crystal; theory; result
P-3m1 SrZn2As2 (0001) on top of P63/mmc WSe2 (0001); r2SCAN+rVV10 with HSE06 band edges; "VBM of SrZn2As2 relative to WSe2 0.588 eV; CBM of SrZn2As2 relative to WSe2 0.260 eV"
I4/mmm WSi2 (110)/P63mc GaN (11-20) stack, fit 2; r2SCAN+rVV10; "shortest nearest-neighbour distance across the interface 1.82 Å; potential step due to the interface dipole -0.118 eV"
HfSeS/ZrSe2 van der Waals heterostructure; HSE06 with r2SCAN's spin-orbit shift; "calculated band gap E_g of ZrSe2 1.08 eV; calculated band gap E_g of HfSeS 1.41 eV"
Ga2O3 (01−12) (corundum type) with a Cu (111) overlayer; r2SCAN+rVV10; interface spacing 1.93 Å